the gas-phase dissociative ionization e⁻ + SiF2(NEtMe) → SiF(NEtMe) + F⁺ + 2 e⁻ was studied in PBE0-D3(BJ)//ωB97X-D3(BJ) (remark: not checked against measurements), where its thermochemical threshold energy at 0 K equals 21.91 eV. Within B2GP-PLYP-D3(BJ)//ωB97X-D3(BJ), non-resonant production of the Se⁺/S⁻ ion pair by electron impact on gaseous SeS (remark: not checked against measurements) is found to have a thermochemical threshold energy at 0 K of 11.39 eV. dissociative electron ionisation of an isolated SiH₃I molecule giving neutral SiH₂I, H⁺ and 2 outgoing electrons was studied in PBE0-D3(BJ)//ωB97X-D3(BJ) (remark: not checked against measurements), where its thermochemical threshold energy at 0 K equals 17.24 eV. Within B2GP-PLYP-D3(BJ)//ωB97X-D3(BJ), the gas-phase dissociative ionization e⁻ + HfCp(OH)2 → HfCp(OH) + OH⁺ + 2 e⁻ (remark: not checked against measurements) is found to have a thermochemical threshold energy at 0 K of 18.51 eV.